Relaxed structures from a DFT study of Ag on Al's site in InAl3P4 (P-43m)

They can include metastable forms and reference structures, such as a clean host or a free molecule. Learned potentials proposed many of the starting structures, and made any amorphous part.

A periodic cell (AgAl17In6P24, charge +4), relaxed in DD-RSH-CAM:
48
Lattice="-5.5794 -5.5794 5.5794 -5.5794 5.5794 5.5794 -5.5794 0 -11.1589" pbc="T T T"
P -7.051 -1.449 -9.683
P -7.257 1.48 -7.058
P -9.738 -1.475 -6.994
In -5.501 0.099 -5.681
Al -8.277 -2.726 -5.626
In -11.231 -5.483 -5.486
In -11.182 -0.085 -5.502
Al -8.466 2.852 -5.53
P -6.97 -1.391 -4.195
P -9.501 -4.076 -4.079
P -9.742 1.439 -4.11
Al -8.27 0.051 -2.872
Ag -11.166 -2.792 -2.775
Al -2.784 -0.014 -2.793
Al -11.163 2.8 -2.788
P -6.967 -4.099 -1.483
P -9.479 -1.504 -1.508
P -4.098 -1.47 -1.472
P -12.589 1.44 -1.469
P -7.017 1.496 -1.467
P -9.688 4.126 -1.476
In -11.141 -0.081 -0.081
In -5.598 -0.043 -0.052
Al -8.361 2.793 -0.008
Al -8.253 -2.855 0.053
P -9.676 -4.113 1.45
P -12.586 -1.47 1.417
P -9.67 1.409 1.403
P -7.01 -1.437 1.477
P -4.19 1.484 1.489
P -7.05 4.111 1.471
Al -2.896 -0.065 2.735
Al -11.116 2.791 2.717
Al -11.139 -2.798 2.758
Al -5.602 -2.797 2.815
Al -13.845 -0.061 2.844
Al -8.372 -0.027 2.789
Al -5.639 2.794 2.861
P -7.062 -4.11 4.131
P -9.731 -1.444 4.097
P -7.072 1.404 4.178
P -4.194 4.18 4.194
Al -8.484 -2.852 5.521
In -11.14 -0.038 5.619
Al -8.375 2.783 5.592
P -7.26 -1.504 7.082
P -9.724 1.492 7.051
Al -8.471 0.042 8.447

A periodic cell (AgAl17In6P24, charge +3, net moment 1 μB), relaxed in DD-RSH-CAM:
48
Lattice="-5.5794 -5.5794 5.5794 -5.5794 5.5794 5.5794 -5.5794 0 -11.1589" pbc="T T T"
P -7.054 -1.444 -9.681
P -9.731 -1.474 -7.001
P -7.256 1.483 -7.04
In -5.512 0.093 -5.677
Al -8.27 -2.732 -5.632
In -11.224 -5.485 -5.488
In -11.179 -0.082 -5.506
Al -8.47 2.849 -5.525
P -6.97 -1.398 -4.189
P -9.498 -4.084 -4.106
P -9.746 1.437 -4.109
Al -8.279 0.049 -2.87
Ag -11.165 -2.819 -2.783
Al -2.787 -0.015 -2.793
Al -11.162 2.808 -2.789
P -6.963 -4.111 -1.476
P -9.496 -1.487 -1.499
P -4.106 -1.471 -1.471
P -12.58 1.439 -1.47
P -7.02 1.482 -1.47
P -9.685 4.132 -1.48
In -11.141 -0.079 -0.077
Al -8.266 -2.857 0.034
In -5.595 -0.033 -0.037
Al -8.36 2.795 -0.014
P -9.68 -4.113 1.448
P -12.59 -1.469 1.425
P -9.672 1.413 1.406
P -7.021 -1.447 1.468
P -4.194 1.471 1.479
P -7.045 4.11 1.47
Al -2.893 -0.045 2.741
Al -11.117 2.79 2.73
Al -11.139 -2.798 2.768
Al -5.603 -2.798 2.808
Al -13.847 -0.04 2.837
Al -8.371 -0.026 2.79
Al -5.634 2.79 2.85
P -7.061 -4.11 4.132
P -9.72 -1.452 4.107
P -7.07 1.409 4.178
P -4.194 4.176 4.188
Al -8.472 -2.852 5.542
In -11.142 -0.028 5.607
Al -8.38 2.789 5.599
P -7.246 -1.486 7.078
P -9.722 1.48 7.053
Al -8.462 0.046 8.447

A periodic cell (AgAl17In6P24), relaxed in DD-RSH-CAM:
48
Lattice="-5.5794 -5.5794 5.5794 -5.5794 5.5794 5.5794 -5.5794 0 -11.1589" pbc="T T T"
P -7.034 -1.409 -9.68
P -9.666 -1.447 -7.035
P -7.178 1.532 -6.933
Al -8.256 -2.779 -5.663
In -5.58 0.071 -5.614
In -11.159 -5.506 -5.549
Al -8.483 2.807 -5.496
P -9.563 -4.048 -4.222
P -6.995 -1.448 -4.149
P -9.756 1.397 -4.073
Ag -11.163 -2.808 -2.791
Al -8.359 -0.05 -2.789
Al -2.791 -0.02 -2.788
Al -11.16 2.806 -2.79
Al -5.614 2.782 -2.821
P -12.563 1.398 -1.509
P -7.057 1.451 -1.472
P -9.705 4.169 -1.48
P -7.003 -4.11 -1.436
P -9.572 -1.531 -1.369
P -4.117 -1.468 -1.444
In -11.137 -0.075 -0.028
In -5.599 -0.007 -0.01
Al -8.386 2.802 -0.026
Al -8.286 -2.812 0.086
P -9.701 1.443 1.43
P -4.159 1.469 1.441
P -7.045 4.114 1.445
P -9.693 -4.129 1.475
P -6.994 -1.451 1.512
P -12.651 -1.444 1.459
Al -5.549 -2.793 2.82
Al -8.373 0.006 2.79
Al -13.93 0.064 2.789
Al -2.808 0.063 2.791
Al -11.139 2.787 2.782
Al -5.606 2.787 2.8
P -7.049 -4.124 4.106
P -9.748 -1.456 4.067
P -7.043 1.441 4.149
P -4.168 4.131 4.146
Al -8.457 -2.813 5.496
In -5.602 -0.076 5.603
In -11.139 -0.007 5.588
Al -8.355 2.802 5.607
P -7.173 -1.528 6.947
P -9.686 1.454 7.054
Al -8.383 -0.049 8.365

A periodic cell (AgAl17In6P24), relaxed in DD-RSH-CAM:
48
Lattice="-5.5794 -5.5794 5.5794 -5.5794 5.5794 5.5794 -5.5794 0 -11.1589" pbc="T T T"
P -9.721 -1.49 -7.004
P -7.2 1.427 -7.005
Al -8.298 -2.784 -5.595
In -5.567 0.047 -5.644
Al -8.443 2.796 -5.561
In -11.17 -5.531 -5.517
In -11.173 -0.051 -5.534
P -9.545 -4.148 -4.149
P -6.987 -1.428 -4.145
P -9.732 1.441 -4.102
Ag -11.164 -2.806 -2.789
Al -8.312 0.031 -2.814
Al -2.791 0 -2.788
Al -11.161 2.801 -2.79
P -7.003 -4.136 -1.455
P -4.115 -1.463 -1.459
P -12.59 1.444 -1.477
P -7.016 1.486 -1.47
P -9.684 4.132 -1.474
P -9.542 -1.426 -1.441
Al -8.308 -2.801 0.017
In -11.148 -0.05 -0.05
In -5.595 -0.007 -0.019
Al -8.374 2.79 -0.008
P -9.686 -4.128 1.432
P -12.599 -1.489 1.426
P -9.707 1.438 1.435
P -7.022 -1.446 1.477
P -1.474 -1.444 1.474
P -4.161 1.444 1.458
P -7.046 4.122 1.458
Al -11.14 -2.794 2.762
Al -5.602 -2.792 2.817
Al -13.882 -0.025 2.786
Al -8.371 0.007 2.789
Al -2.858 -0.025 2.793
Al -11.144 2.787 2.778
Al -5.602 2.788 2.802
P -7.055 -4.125 4.149
P -9.717 -1.45 4.1
P -7.036 1.438 4.146
P -4.173 4.149 4.144
Al -8.434 -2.8 5.565
In -11.142 -0.008 5.594
Al -8.367 2.79 5.59
P -7.199 -1.423 7.02
P -9.727 1.487 7.05
Al -8.429 0.031 8.392
